Computed values

| Formula | Space group | Method | Theoretical band gap [eV] |
|---|---|---|---|
| Sn2WMoS8 | P3m1 | r²SCAN | 0.0 |